First-principles data

With r2SCAN, we obtain for the 119Sn Mössbauer resonance in NASICON-type NaSn₂P₃O₁₂ in R-3 an average isomer shift relative to CaSnO₃ or SnO₂ of -0.33 mm/s.
Calculations on the 119Sn Mössbauer resonance in sodium zirconium tin selenide Na₂ZrSn₃Se₆ in C2/m with r2SCAN+rVV10 yield an average isomer shift relative to CaSnO₃ or SnO₂ of 3.79 mm/s.
Calculations on the 119Sn Mössbauer spectrum of SnF2 in P-3m1 with r2SCAN+rVV10 yield an average isomer shift relative to CaSnO₃ or SnO₂ of 3.78 mm/s.
With r2SCAN, we obtain for the 119Sn Mössbauer resonance in intermetallic In₄Sn₅ in C2/m an average isomer shift relative to CaSnO₃ or SnO₂ of 2.51 mm/s.
Calculations on the 119Sn Mössbauer spectrum of CaMgSn2Se4 in P2/m with r2SCAN+rVV10 yield an average isomer shift relative to CaSnO₃ or SnO₂ of 3.99 mm/s.
Calculations on the 119Sn Mössbauer resonance in intermetallic Y₂PtSn₂ in C2/m with r2SCAN yield an average isomer shift relative to CaSnO₃ or SnO₂ of 1.74 mm/s.
With r2SCAN+rVV10, we obtain for the 119Sn Mössbauer resonance in strontium tin sulfide SrSn₃S₄ in Pm an average isomer shift relative to CaSnO₃ or SnO₂ of 3.23 mm/s.
Calculations on the 119Sn Mössbauer resonance in ordered RhSn₀.₇₅Si₀.₂₅ in Pm with r2SCAN yield an average isomer shift relative to CaSnO₃ or SnO₂ of 1.77 mm/s.
Calculations on the 119Sn Mössbauer resonance in barium tin antimonide Ba₂Sn₈Sb in P-1 with r2SCAN yield an average isomer shift relative to CaSnO₃ or SnO₂ of 2.52 mm/s.
With r2SCAN+rVV10, we obtain for the 119Sn Mössbauer resonance in tin bismuth antimonide Sn₄BiSb₂ in R-3m an average isomer shift relative to CaSnO₃ or SnO₂ of 2.69 mm/s.
Calculations on the 119Sn Mössbauer resonance in intermetallic Sr₂GaSn₆ in Amm2 with r2SCAN yield an average isomer shift relative to CaSnO₃ or SnO₂ of 2.33 mm/s.
With r2SCAN+rVV10, we obtain for the 119Sn Mössbauer resonance in Sn₄PoSe₃ in Pm an average isomer shift relative to CaSnO₃ or SnO₂ of 3.23 mm/s.
Calculations on the 119Sn Mössbauer resonance in intermetallic Sr₃AuSn₃ in C2/m with r2SCAN yield an average isomer shift relative to CaSnO₃ or SnO₂ of 1.98 mm/s.
With r2SCAN, we obtain for the 119Sn Mössbauer resonance in intermetallic Ca₄AgSn₃ in P4/mmm an average isomer shift relative to CaSnO₃ or SnO₂ of 2.20 mm/s.
Calculations on the 119Sn Mössbauer spectrum of Ba2Pt2GaSn3 in Cm with r2SCAN yield an average isomer shift relative to CaSnO₃ or SnO₂ of 2.01 mm/s.
Calculations on the 119Sn Mössbauer resonance in intermetallic Ba₃In₂Sn₉ in Immm with r2SCAN yield an average isomer shift relative to CaSnO₃ or SnO₂ of 2.58 mm/s.
With r2SCAN, we obtain for the 119Sn Mössbauer spectrum of Y3GaSn2 in Pnma an average isomer shift relative to CaSnO₃ or SnO₂ of 1.80 mm/s.
Calculations on the 119Sn Mössbauer resonance in strontium platinum tin arsenide Sr₂Pt₄Sn₃As in P-4m2 with r2SCAN yield an average isomer shift relative to CaSnO₃ or SnO₂ of 1.74 mm/s.
With r2SCAN, we obtain for the 119Sn Mössbauer resonance in intermetallic LaPdSn₃ in Pmn2₁ an average isomer shift relative to CaSnO₃ or SnO₂ of 2.14 mm/s.
With r2SCAN, we obtain for the 119Sn Mössbauer spectrum of Sr3Pd4Sn4 in C2/m an average isomer shift relative to CaSnO₃ or SnO₂ of 1.87 mm/s.
Calculations on the 119Sn Mössbauer spectrum of La2MgIr4Sn3 in P-4m2 with r2SCAN yield an average isomer shift relative to CaSnO₃ or SnO₂ of 1.51 mm/s.
With r2SCAN, we obtain for the 119Sn Mössbauer resonance in intermetallic Ba₂CuSn₃ in Fmmm an average isomer shift relative to CaSnO₃ or SnO₂ of 1.95 mm/s.
Calculations on the 119Sn Mössbauer resonance in intermetallic TiCuSn₂ in P4/nmm with r2SCAN yield an average isomer shift relative to CaSnO₃ or SnO₂ of 1.88 mm/s.
With r2SCAN+rVV10, we obtain for the 119Sn Mössbauer resonance in SnSbP in Cm an average isomer shift relative to CaSnO₃ or SnO₂ of 2.64 mm/s.